{"formula": "Ag2CdTiO4", "sg": "P-3m1", "xc": "PBEsol", "DOS within ~0.4 eV of EF [states/eV per atom]": 0.708}
{"formula": "YTaMoW3", "sg": "R3m", "xc": "PBE", "DOS within ~0.4 eV of EF [states/eV per atom]": 0.513, "YTaW4–YTaMo4 mixing energy (F-43m endmembers as reference) [meV per atom]": 2.813}
{"formula": "CsO2", "sg": "I4/mmm", "case": "neutral O interstitial, under -2% of biaxial strain in the (001) plane, 24-atom cell", "xc": "AM05", "DOS within ~0.4 eV of EF [states/eV per atom]": 1.177}
{"formula": "Zr6PtGa2", "sg": "P-62m", "xc": "PBE", "DOS within ~0.4 eV of EF [states/eV per atom]": 1.024}
{"formula": "TaNbC", "sg": "P3m1", "case": "substitutional vanadium on the niobium site, V doping level: 25%", "xc": "LAK", "DOS within ~0.4 eV of EF [states/eV per atom]": 0.304}
{"formula": "RuNi2AgAl4", "sg": "P4/mmm", "case": "neutral missing nickel atom (site 1 of 2), 32-atom simulation cell", "xc": "LDA", "DOS within ~0.4 eV of EF [states/eV per atom]": 0.431}
{"formula": "TaRu3", "sg": "Pm-3m", "xc": "r2SCAN", "DOS within ~0.4 eV of EF [states/eV per atom]": 1.032}
{"formula": "ThB6", "sg": "Pm-3m", "case": "neutral hydrogen interstitial defect, 28-atom simulation cell", "xc": "AM05", "DOS within ~0.4 eV of EF [states/eV per atom]": 0.222}